{"formula": "Gd3CmZr4O14", "sg": "R-3m", "xc": "r2SCAN", "ab-plane hole mass [m_e]": 5.8}
{"formula": "iron platinum phosphide (FePtP)", "sg": "P4/nmm", "xc": "r2SCAN", "calculated energy gap including spin-orbit interaction [eV]": 0.00}
{"formula": "barium gold aluminum germanide (BaAu2AlGe)", "sg": "P4/nmm", "xc": "r2SCAN", "5d-projected local density of states at the Fermi level per eV per barium atom": 0.54, "5d-projected local density of states at the Fermi level per eV per gold atom": 0.11, "3p-projected local density of states at the Fermi level per eV per aluminum atom": 0.52, "4s-projected local density of states at the Fermi level per eV per germanium atom": 0.035, "4p-projected local density of states at the Fermi level per eV per germanium atom": 0.62}
{"formula": "VRuGe", "sg": "P-3m1", "xc": "r2SCAN", "total magnetic moment per atom [μB/atom]": 0.18}